Computed values

r2SCAN+rVV10 gives the etch step (*O)Si(CH3)3 + HF(g) + NH3(g) → *OH + NH3(g) + SiF(CH3)3(g) (HF breaking the last Si-O back bond, with NH3 as the proton's relay) on α-cristobalite SiO2(101) surface with 4.9 single silanols/nm² (simulation box with 1.63 nm² in-plane area) a zero-point correction to the co-adsorption energy of both molecules before reaction of 0.20 eV.
r2SCAN+rVV10 predicts that the etch step *Al + *OH + HF(g) + H2O(g) → *Al-F + H2O(g) + H2O(g) (HF turning OH into H2O, with H2O as the proton's relay) on slab of AlN(0001) with H2O on one quarter of the topmost Al atoms and OH on all the others (simulation box with 1.00 nm² in-plane area) (remark: the polar slab has an unscreened field; the surface is metastable, as it has a lower form) has a zero-point correction to the co-adsorption energy of both molecules before reaction of 0.19 eV.
r2SCAN+rVV10 gives the etch step *Hf + *OH + HCl(g) + H2O(g) → *Hf-Cl + H2O(g) + H2O(g) (HCl turning OH into H2O, with H2O as the proton's relay) on hydroxylated (-111) surface of monoclinic HfO2, with 2.3 terminal OH, 2.3 bridging OH and 2.3 H2O per nm² (periodic surface cell, 1.31 nm² in area) a zero-point correction to the co-adsorption energy of both molecules before reaction of 0.19 eV and a zero-point correction to the reaction energy (from the separated reactants to the separated products) of 0.03 eV.
r2SCAN+rVV10 gives the etch step (*Si)2(*SiH)SiF + HF(g) + H2O(g) → (*Si)2SiF2 + *SiH2 + H2O(g) (HF breaking the Si-Si dimer bond, with H2O as the proton's relay; doped with P; P in place of a subsurface Si, two bonds from the site) on (100) silicon with a 2×1 dimer reconstruction and every dimer atom singly H-terminated (simulation box with 1.18 nm² in-plane area) (remark: a state is metallic, and so sensitive to the k-mesh) a zero-point correction to the co-adsorption energy of both molecules before reaction of 0.17 eV.